DFT results

formula  symmetry  case  functional  CBM effective mass [m_e]
GaAlP2 (gallium aluminum phosphide)  P3m1, #156  under uniaxial strain of +1.6% in the [0001] direction  r2SCAN meta-GGA  0.28